Computed values

Formula & Space group & System & Functional & Remark & Result \\
\hline
ZrTaRu2 & Fm-3m & - & DFT-PBEsol & without LO-TO splitting & ω$_{max}$(Γ) 211 cm⁻¹ \\
orthorhombic YSc$_{2}$InN$_{4}$ & Pmmm, no. 47 & - & DFT-HSE06 & - & atomic volume 12 Å3/atom \\
orthorhombic AgNCO & Cmcm, no. 63 & biaxial ε$_{∥}$ = +1.6%, (010) plane & r²SCAN+D4 & - & atomic volume 15 Å3/atom \\
Ta2RuNi & P4/mmm & - & DFT-PBEsol & - & lowest ω$_{opt}$(Γ) (< 0 if imaginary) 96.87 cm⁻¹ \\
cubic Ba$_{4}$O$_{3}$ & P$\bar{4}$3m, no. 215 & biaxial ε$_{∥}$ = +2.4%, (111) plane & DFT-r2SCAN & - & calculated direct band gap 0.513 eV \\
K2H2Se & C2/c & - & DFT-r2SCAN & doubtful: two programs disagree under PBEsol; without LO-TO splitting & ω$_{max}$(Γ) 4260 cm⁻¹ \\
trigonal ordered Cd$_{0.375}$Zn$_{0.625}$S & P3m1, no. 156 & - & DFT-r2SCAN & - & lowest ω$_{opt}$(Γ) (< 0 if imaginary) 23.77 cm⁻¹; lattice contribution to the thermal conductivity normal to the c axis at 300 K 7.950 W/m·K; mean κ$_{lat}$ of the monoisotopic crystal at T = 300 K 7.216 W/m·K \\
rhombohedral CaScS$_{2}$ & R$\bar{3}$m, no. 166 & - & DFT-PBEsol & - & lowest ω$_{opt}$(Γ) (< 0 if imaginary) 189.3 cm⁻¹; phonon-limited in-plane resistivity ρ$_{ab}$ at 300 K 19.89 μΩ cm; c-axis ρ$_{e}$-ph at 300 K 26.01 μΩ cm; λ$_{ep}$ 0.305; mean free path l$_{e}$ of conduction electrons at 300 K 7.332 nm \\
HfZn5 & Cmmm & - & DFT-r2SCAN & - & atomic volume 15 Å3/atom \\
TiCu3 & P4/mmm & - & DFT-PBEsol & - & lowest ω$_{opt}$(Γ) (< 0 if imaginary) 138.6 cm⁻¹; phonon-limited in-plane resistivity ρ$_{ab}$ at 300 K 14.92 μΩ cm; λ$_{ep}$ 0.502; mean free path l$_{e}$ of conduction electrons at 300 K 5.793 nm \\
RhPtNi2Ge2 & P4mm & - & PET-OMat-S (machine-learned potential) & - & atomic volume 14 Å3/atom \\
hexagonal AgAuAl$_{2}$O$_{4}$ & P$\bar{6}$m2, no. 187 & +2% [0001] uniaxial strain & ωB97X & - & calculated direct band gap 7.060 eV \\
trigonal SnNbAsO$_{6}$ & P312, no. 149 & - & DFT-r2SCAN & - & lowest ω$_{opt}$(Γ) (< 0 if imaginary) -199.3 cm⁻¹ \\
tetragonal KAcSnPbSe$_{4}$ & I$\bar{4}$m2, no. 119 & - & TASK & - & electron band mass 0.18 m_e \\
Mg2ZnCd2S2Te3 & Cm & - & DFT-PBEsol & - & hole eff. mass (directional harmonic avg.) 0.490 m_e; Voigt–Reuss–Hill shear modulus 16.00 GPa; polycrystalline Young's modulus (Hill) 42.98 GPa; highest Γ-point phonon frequency of the simulation cell 337.7 cm⁻¹; mixing energy relative to Mg$_{2}$Cd$_{3}$S$_{2}$Te$_{3}$ and Mg$_{2}$Zn$_{3}$S$_{2}$Te$_{3}$ in the Imm2 structure 5.678 meV per atom; VRH Poisson's ratio 0.343 \\
monoclinic Cu$_{2}$HgGeTe$_{3}$Se & Cm, no. 8 & - & DFT-PBEsol & - & mean density of states in a window of roughly ±0.4 eV centred on E$_{F}$ 0.150 states/eV per atom; highest Γ-point phonon frequency of the simulation cell 232.9 cm⁻¹ \\